DFT results

Crystal, Space group, Functional, Volume [Å3/atom]
RbYZnS3, Cmcm, r2SCAN+rVV10, 25.2